Calculated properties

an O vacancy with added N near the interface of orthorhombic Hf0.5Zr0.5O2(100) on amorphous SiO2 (d = 0.3 Å from interface 1, in the o-Hf$_{0.5}$Zr$_{0.5}$O$_{2}$ region) was studied in HISS (remark: one site in one model; a metastable level in HSE06; the same calculation in HSE06 missed its lab check), where its ε(0/-1) − E$_{VBM}$ (orthorhombic Hf$_{0.5}$Zr$_{0.5}$O$_{2}$) equals 2.84 eV.